First-principles data

Q: What does r²SCAN give for Fe5Ni7 (C2/m)?
A: The heat of formation is -0.1 eV per atom.

Task: estimate the r²SCAN result for TiNb2Sn (Ama2).
Answer: heat of formation -0.3 eV per atom

Q: What does r²SCAN give for In8Ga (I4/mmm)?
A: The heat of formation is 0.0 eV per atom.

Q: What does r²SCAN give for Pd8PtZn2 (C2/m)?
A: The heat of formation is -0.3 eV per atom.